Calculated properties

formula & space group & system & theory & remark & result \\
\hline
(0 1 0) monoclinic BaCF surface & C2/m & film 10.8 angstroms in thickness & PBEsol & doubtful: the cell isn't fully relaxed & surface energy 0.5 J/m² \\
monoclinic BaO6Br2 & C2/c & point defect v_Br[0], 36-site supercell & DD-RSH-CAM & - & computed widest gap near the Fermi level 6.708 eV; computed gap between filled and empty levels 6.708 eV; net spin moment of the cell 1 μB; largest spin moment on one atom 0.416 μB \\
tetragonal Ag2HgGeS4 & I-42m & point defect P_S, 1-in-16 replacement & r²SCAN & - & lattice constant a 5.629 Å; lattice constant c 11.67 Å; mean distance from the doped site to its 4 nearest neighbours 2.395 Å; change in volume per atom -0.220 % \\
(10-10) hexagonal Y2Fe3Al surface & P63/mmc & film 13.4 angstroms in thickness & r2SCAN+rVV10 & - & surface energy 1.5 J/m² \\
orthorhombic CaAg2 & Imma & point defect Ag_Ca[0], 24-site supercell & HSE06 & - & density of states within about 0.4 eV of the Fermi level 0.331 states/eV per atom \\
(1 1 0) tetragonal ordered MgSe0.5Te0.5 surface & I-42d & film 17.5 angstroms in thickness & r2SCAN+D4 & - & ionization potential 6.2 eV \\
rhombohedral BaCu2In & R-3m & point defect Ga_In, 1-in-8 replacement & HSE06 & - & density of states within about 0.4 eV of the Fermi level 0.437 states/eV per atom \\
NbWS3Se & - & point defect S_Se[0] in a sheet, relative to the pure elements, supercell of 36 atoms & r²SCAN & - & formation energy -0.4 eV \\